Computed values

When an O atom (bonded to 1 In and 2 Ga; 2.89 Å from the defect) at interstitial H (charge -1; as a hydroxyl; nearest metals Ga at 2.5 Å, Zn at 2.7 Å, In at 3.0 Å, In at 3.2 Å and Zn at 3.6 Å) in InGaZnO4 (amorphous) is calculated with HSE06 on r2SCAN geometries (remark: such values missed their lab check; a learned potential made the glass; metals trap two of the electrons, and in HSE06 such forms are almost never as stable as charge +1; includes a lasting rearrangement of the glass), the ¹⁷O C_Q is 5.30 MHz.